We ran r²SCAN ΔSCF on a vacancy–Ta defect pair (VO–TaZr) in monoclinic zirconia (charge -1, on the O site with 4 Zr at 2.15 to 2.27 Å, atom: Zr with 6 O at 2.11 to 2.23 Å, 2.1 Å from the defect) (remark: such values missed their lab check, which had only other elements) and found that its initial-state Zr 3d binding-energy shift with respect to the pristine crystal is -0.69 eV.
When a Zr atom (bonded to 1 F at 2.13 Å and 6 O at 2.13 to 2.34 Å; bonded to the added F; 1.6 Å into the orthorhombic Hf0.5Zr0.5O2 from the interface) at an O vacancy with added F (charge 0; spin moment 1 μB; 0.7 Å into the orthorhombic Hf0.5Zr0.5O2 from the interface) in a stack of orthorhombic Hf0.5Zr0.5O2(100) on amorphous SiO2 is calculated with PBEsol ΔSCF on HSE06 geometries (remark: atoms' shifts narrowly missed their lab check; one small model of the interface; the alloy is an ordered stand-in), the Zr 3d chemical shift due to initial-state effects, relative to the same atom in the defect-free system is 0.03 eV and the final-state term of ΔEB(Zr 3d) relative to the same atom in the defect-free model is -0.88 eV.